Computed values

Crystal  System  Theory  Remark  Binding energy (positive if bound) relative to 2 free H atoms (charge +2 before and after) [eV]
V_O–2H complex near the a-SiO2/a-InGaZnO4 interface in model 2  distance from interface 1 into the amorphous SiO2: 1.7 Å  hybrid DFT (HSE06)  one site in one model; includes a wider rearrangement of the stack; the passivant doesn't stay bonded at the defect; its depth differs with its charge; not checked against measurements  6.06
an O vacancy with added 2 H near the interface of amorphous HfO2 on amorphous InGa3Zn2O8  0.1 Å into the amorphous HfO2 from interface 2  hybrid DFT (HSE06)  one site in one model; the defect moves or rebonds away from this site; a lower structure may be missing; includes a wider rearrangement of the stack; not checked against measurements  4.17